Computed values

Compound	System	Theory	Remark	Result
tetragonal PbTiO₃(001) film (space group P4mm) between two short-circuited RuO₂-terminated SrRuO₃(001) electrodes	17 cation planes thick, ending in PbO, cubic perovskite SrRuO3 strained to fit the film, abrupt single-domain model, with Ca in place of all the outermost cations at its top interface, polarized away from the top interface, at the interface that the polarization points away from	r²SCAN+rVV10	not checked against measurements	d(outermost film cations–first electrode plane) 2.30 Å; buckling of the first electrode layer 0.09 Å; areal Bader charge density of the nearer half of the electrode -0.35 e/nm²; average net charge on the film's outermost oxygen atoms from Bader analysis -1.13 e; Δz_max of the film's O beyond its outermost cations 0.35 Å
short-circuited Mo(110)/wurtzite Al₀.₆₇Sc₀.₃₃N(0001)/Mo(110) capacitor	8 cation planes thick, ordered alloy with zigzag chains of the rarer cation, bcc Mo strained to fit the film, abrupt single-domain model, with 1 N removed and 1 O added for each outermost cation at its top interface, polarized toward the top interface, at the interface that the polarization points toward	r²SCAN+rVV10	not checked against measurements; the film reconstructed here	d(outermost film cations–first electrode plane) 2.33 Å; buckling of the first electrode layer 0.15 Å; areal Bader charge density of the nearer half of the electrode -5.24 e/nm²; average net charge on the film's outermost oxygen atoms from Bader analysis -1.63 e; Δz_max of the film's O beyond its outermost cations -0.79 Å
Hf₀.₅Zr₀.₅O₂(001) thin-film capacitor (monoclinic P21/c phase, Ir(110) electrodes, short-circuited)	8 cation planes thick, ordered alloy, clamped to the polar phase's lattice, twofold axis a along the polar phase's long axis, fcc Ir strained to fit the film, abrupt single-domain model, at the narrower of its two interfaces	r²SCAN+rVV10	not checked against measurements	d(outermost film cations–first electrode plane) 2.65 Å; buckling of the first electrode layer 0.27 Å; areal Bader charge density of the nearer half of the electrode -0.32 e/nm²; average net charge on the film's outermost oxygen atoms from Bader analysis -1.17 e; Δz_max of the film's O beyond its outermost cations 1.08 Å
shorted BaTiO₃-based FeCAP (P4mm phase, (001) orientation) with Fe(001) electrodes	16 cation planes thick, ending in TiO2 below and BaO above, bcc Fe strained to fit the film, abrupt single-domain model, polarized away from the top interface, reached by spontaneous reversal from the opposite polarity, at the interface that the polarization points toward	r²SCAN+rVV10	not checked against measurements	d(outermost film cations–first electrode plane) 1.88 Å; buckling of the first electrode layer 0.00 Å; areal Bader charge density of the nearer half of the electrode 2.23 e/nm²; mean magnetic moment in the electrode's first plane 2.92 μB; average net charge on the film's outermost oxygen atoms from Bader analysis -1.27 e; Δz_max of the film's O beyond its outermost cations -0.05 Å
a shorted capacitor of wurtzite Al0.67Sc0.33N (0001) between Pt(111) electrodes	8 cation planes thick, ordered alloy with zigzag chains of the rarer cation, fcc Pt strained to fit the film, abrupt single-domain model, with Mo in place of the metal of the electrode's first plane at its top interface, polarized away from the top interface, at the interface that the polarization points away from	r²SCAN+rVV10	not checked against measurements; an electrode reconstructed	d(outermost film cations–first electrode plane) 2.46 Å; buckling of the first electrode layer 0.07 Å; areal Bader charge density of the nearer half of the electrode 4.11 e/nm²; average net charge on the film's outermost nitrogen atoms from Bader analysis -2.00 e; Δz_max of the film's N beyond its outermost cations 0.85 Å
t-PbZr₀.₅Ti₀.₅O₃(001) (space group P4mm) between Ir-terminated IrAl(001) electrodes in short circuit	17 cation planes thick, ending in (Zr,Ti)O2, ordered alloy, CsCl-type IrAl strained to fit the film, abrupt single-domain model, at the interface that the polarization points away from	r²SCAN+rVV10	not checked against measurements; the electrode is strained by up to 5.7%	d(outermost film cations–first electrode plane) 2.35 Å; buckling of the first electrode layer 0.00 Å; areal Bader charge density of the nearer half of the electrode 1.66 e/nm²; average net charge on the film's outermost oxygen atoms from Bader analysis -1.17 e; Δz_max of the film's O beyond its outermost cations 0.27 Å
shorted BaTiO₃-based FeCAP (P4mm phase, (001) orientation) with Pt(001) electrodes	25 cation planes thick, ending in BaO, fcc Pt strained to fit the film, abrupt single-domain model, at the interface that the polarization points toward	r²SCAN+rVV10	not checked against measurements	d(outermost film cations–first electrode plane) 3.13 Å; buckling of the first electrode layer 0.04 Å; areal Bader charge density of the nearer half of the electrode -1.74 e/nm²; average net charge on the film's outermost oxygen atoms from Bader analysis -1.23 e; Δz_max of the film's O beyond its outermost cations -0.17 Å
slab of Pca2_1 Hf₀.₅Zr₀.₅O₂(001) in contact on both sides with the Si face of short-circuited CoSi₂(001) electrodes	8 cation planes thick, ordered alloy, fluorite-type CoSi2 strained to fit the film, abrupt single-domain model, polarization counted from cubic fluorite, with 1/2 H added for each outermost cation at its top interface, polarized away from the top interface, at the interface that the polarization points toward	r²SCAN+rVV10	not checked against measurements; the electrode is strained by up to 5.1%	d(outermost film cations–first electrode plane) 2.31 Å; buckling of the first electrode layer 0.07 Å; areal Bader charge density of the nearer half of the electrode 1.63 e/nm²; average net charge on the film's outermost oxygen atoms from Bader analysis -1.49 e; Δz_max of the film's O beyond its outermost cations 0.61 Å
polar Pca2_1 HfO₂(001) slab between the (110) faces of two molybdenum electrodes shorted together	8 cation planes thick, bcc Mo strained to fit the film, abrupt single-domain model, polarization counted from cubic fluorite, with 1/2 N added for each outermost cation at its top interface, polarized toward the top interface, at the interface that the polarization points toward	r²SCAN+rVV10	not checked against measurements	d(outermost film cations–first electrode plane) 2.64 Å; buckling of the first electrode layer 0.43 Å; areal Bader charge density of the nearer half of the electrode 4.52 e/nm²; average net charge on the film's outermost nitrogen atoms from Bader analysis -1.43 e; average net charge on the film's outermost oxygen atoms from Bader analysis -1.25 e; Δz_max of the film's N beyond its outermost cations 1.45 Å
polar Pca2_1 HfO₂(111) slab between the (0001) faces of two ruthenium electrodes shorted together	6 cation planes thick, hcp Ru strained to fit the film, abrupt single-domain model, polarization counted from cubic fluorite, with 1/2 H added for each outermost cation at its top interface, polarized toward the top interface, at the interface that the polarization points away from	r²SCAN+rVV10	not checked against measurements	d(outermost film cations–first electrode plane) 2.90 Å; buckling of the first electrode layer 0.14 Å; areal Bader charge density of the nearer half of the electrode 1.28 e/nm²; average net charge on the film's outermost oxygen atoms from Bader analysis -1.24 e; Δz_max of the film's O beyond its outermost cations 0.98 Å
short-circuited Cr(111)/wurtzite AlN(0001)/Cr(111) capacitor	8 cation planes thick, bcc Cr strained to fit the film, abrupt single-domain model, at the interface that the polarization points toward	r²SCAN+rVV10	not checked against measurements; an electrode reconstructed; the film reconstructed here	d(outermost film cations–first electrode plane) 1.86 Å; buckling of the first electrode layer 0.40 Å; areal Bader charge density of the nearer half of the electrode -3.00 e/nm²; average net charge on the film's outermost nitrogen atoms from Bader analysis -2.38 e; Δz_max of the film's N beyond its outermost cations -0.48 Å
short-circuited bottom SrRuO₃(001) (SrO-terminated) / tetragonal P4mm BaTiO₃(001) / top SrVO₃(001) (SrO-terminated) capacitor	17 cation planes thick, ending in TiO2, cubic perovskite SrRuO3 and cubic perovskite SrVO3 strained to fit the film, abrupt single-domain model, polarized away from the top interface, at the interface that the polarization points away from	r²SCAN+rVV10	not checked against measurements	d(outermost film cations–first electrode plane) 2.00 Å; buckling of the first electrode layer 0.11 Å; areal Bader charge density of the nearer half of the electrode 1.81 e/nm²; average net charge on the film's outermost oxygen atoms from Bader analysis -1.31 e; Δz_max of the film's O beyond its outermost cations 0.14 Å
shorted parallel-plate capacitor made of (0001)-oriented WZ Zn₀.₆₇Mg₀.₃₃O and (111)-oriented, silicon-terminated NiSi₂ electrodes	8 cation planes thick, ordered alloy with zigzag chains of the rarer cation, fluorite-type NiSi2 strained to fit the film, abrupt single-domain model, at the interface that the polarization points toward	r²SCAN+rVV10	not checked against measurements; the film reconstructed here	d(outermost film cations–first electrode plane) 2.22 Å; buckling of the first electrode layer 0.25 Å; areal Bader charge density of the nearer half of the electrode -1.18 e/nm²; average net charge on the film's outermost oxygen atoms from Bader analysis -1.42 e; Δz_max of the film's O beyond its outermost cations 0.36 Å
polar Pca2_1 Hf₀.₅Zr₀.₅O₂(001) slab between the (110) faces of two molybdenum electrodes shorted together	8 cation planes thick, ordered alloy, bcc Mo strained to fit the film, abrupt single-domain model, polarization counted from cubic fluorite, with Sc in place of all the outermost cations and 1/2 O removed for each outermost cation at its top interface, polarized toward the top interface, at the interface that the polarization points toward	r²SCAN+rVV10	not checked against measurements; the film became distorted at an interface; the film reconstructed here	d(outermost film cations–first electrode plane) 2.66 Å; buckling of the first electrode layer 0.19 Å; areal Bader charge density of the nearer half of the electrode -0.65 e/nm²; average net charge on the film's outermost oxygen atoms from Bader analysis -1.29 e; Δz_max of the film's O beyond its outermost cations 1.27 Å
shorted PbTiO₃-based FeCAP (P4mm phase, (001) orientation) with Au(001) electrodes	17 cation planes thick, ending in TiO2, fcc Au strained to fit the film, abrupt single-domain model, at the interface that the polarization points toward	r²SCAN+rVV10	not checked against measurements; the electrode is strained by up to 5.7%	d(outermost film cations–first electrode plane) 2.42 Å; buckling of the first electrode layer 0.00 Å; areal Bader charge density of the nearer half of the electrode -1.81 e/nm²; average net charge on the film's outermost oxygen atoms from Bader analysis -1.20 e; Δz_max of the film's O beyond its outermost cations -0.34 Å
shorted BaTiO₃-based FeCAP (P4mm phase, (001) orientation) with Al(001) electrodes	16 cation planes thick, ending in TiO2 below and BaO above, fcc Al strained to fit the film, started as one domain, polarized toward the top interface, polarity named as it started, at the interface that the polarization points toward	r²SCAN+rVV10	not checked against measurements; the film split into two opposed domains, so its polarization and field are only means; an electrode reconstructed	d(outermost film cations–first electrode plane) 2.81 Å; buckling of the first electrode layer 1.01 Å; areal Bader charge density of the nearer half of the electrode 3.24 e/nm²; average net charge on the film's outermost oxygen atoms from Bader analysis -1.58 e; Δz_max of the film's O beyond its outermost cations 0.53 Å
IrO₂/o-Hf₀.₅Zr₀.₅O₂/IrO₂ stack in short circuit ((001)-oriented Pca2_1 film, O-terminated (100) electrodes)	8 cation planes thick, ordered alloy, rutile IrO2 strained to fit the film, abrupt single-domain model, polarization counted from cubic fluorite, with 1/2 O added for each outermost cation at its top interface, polarized toward the top interface, at the interface that the polarization points away from	r²SCAN+rVV10	not checked against measurements; an electrode reconstructed	d(outermost film cations–first electrode plane) 1.81 Å; buckling of the first electrode layer 0.33 Å; areal Bader charge density of the nearer half of the electrode -0.04 e/nm²; average net charge on the film's outermost oxygen atoms from Bader analysis -1.03 e; Δz_max of the film's O beyond its outermost cations 1.65 Å
shorted capacitor of polar (Pca21) Hf0.5Zr0.5O2 (001) on Ti-ended TiN(111) and under Ta(110)	8 cation planes thick, ordered alloy, rock-salt TiN and bcc Ta strained to fit the film, abrupt single-domain model, polarization counted from cubic fluorite, polarized toward the top interface, at the interface that the polarization points toward	r²SCAN+rVV10	not checked against measurements	d(outermost film cations–first electrode plane) 2.64 Å; buckling of the first electrode layer 0.64 Å; areal Bader charge density of the nearer half of the electrode 0.94 e/nm²; average net charge on the film's outermost oxygen atoms from Bader analysis -1.33 e; Δz_max of the film's O beyond its outermost cations 1.08 Å
tetragonal P4mm PbTiO₃ (001) grown on a SrO-terminated SrRuO₃(001) bottom electrode and capped with an Au(001) top electrode, in short circuit	17 cation planes thick, ending in TiO2, cubic perovskite SrRuO3 and fcc Au strained to fit the film, abrupt single-domain model, polarized away from the top interface, reached by spontaneous reversal from the opposite polarity, at the interface that the polarization points toward	r²SCAN+rVV10	not checked against measurements; the top electrode is strained by up to 5.7%; the film reconstructed here	d(outermost film cations–first electrode plane) 1.94 Å; buckling of the first electrode layer 0.26 Å; areal Bader charge density of the nearer half of the electrode -0.11 e/nm²; average net charge on the film's outermost oxygen atoms from Bader analysis -1.29 e; Δz_max of the film's O beyond its outermost cations -0.18 Å
a shorted capacitor of wurtzite Ga0.67Sc0.33N (0001) between B-ended TiB2(0001) electrodes	8 cation planes thick, ordered alloy with zigzag chains of the rarer cation, AlB2-type TiB2 strained to fit the film, single domain, at the interface that the polarization points toward	r²SCAN+rVV10	not checked against measurements; the electrode is strained by up to 5.3%; an electrode reconstructed; an interface reacted	d(outermost film cations–first electrode plane) 2.21 Å; buckling of the first electrode layer 0.03 Å; areal Bader charge density of the nearer half of the electrode -4.02 e/nm²; average net charge on the film's outermost nitrogen atoms from Bader analysis -1.64 e; Δz_max of the film's N beyond its outermost cations -0.66 Å
(0001) slab of GaN in the wurtzite structure between the MoO₂ faces of shorted SrMoO₃(001) electrodes	8 cation planes thick, cubic perovskite SrMoO3 strained to fit the film, abrupt single-domain model, at the interface that the polarization points toward	r²SCAN+rVV10	not checked against measurements	d(outermost film cations–first electrode plane) 2.27 Å; buckling of the first electrode layer 0.77 Å; areal Bader charge density of the nearer half of the electrode -2.40 e/nm²; average net charge on the film's outermost nitrogen atoms from Bader analysis -1.59 e; Δz_max of the film's N beyond its outermost cations -0.45 Å